First-principles data

| compound | space group | expt. | method | remark | E_form [eV/atom] |
|---|---|---|---|---|---|
| ScSH | P-6m2 | - | LDA | doubtful: it includes the strain energy of another functional's geometry | -1.6 |
| Ga1 N1 Nb3 | No. 63 | - | r²SCAN+SOC | doubtful: it includes the strain energy of another functional's geometry | -0.8 |
| TaN | I41md | TaN (hexagonal): formation enthalpy = -251 kJ/mol (298 K) | HSE06 | - | -1.3 |
| Zr3NbBi | C2/m | - | r2SCAN | - | -0.2 |
| Ni5 Ta1 | No. 65 | - | PET-OMat-S (machine-learned potential) | - | -0.2 |
| K4Li2AsSb | Amm2 | - | PBEsol | - | -0.5 |
| Co4 P2 Zr1 | No. 136 | - | PET-OMat-S (machine-learned potential) | - | -0.8 |
| Ba2 In1 Mg6 | No. 12 | - | optB88-vdW | doubtful: it includes the strain energy of another functional's geometry | -0.2 |
| Hf1 N7 V3 Zr3 | No. 160 | - | r²SCAN+rVV10+SOC | doubtful: it includes the strain energy of another functional's geometry | -1.6 |
| Ca2 In1 Zn7 | No. 115 | - | LDA | doubtful: it includes the strain energy of another functional's geometry | -0.2 |
| Nb3Te2Se4 | P1 | - | r²SCAN+D3(BJ) | - | -0.8 |
| K3 Na3 Nb8 O35 P5 | No. 155 | - | LDA | doubtful: it includes the strain energy of another functional's geometry | -2.9 |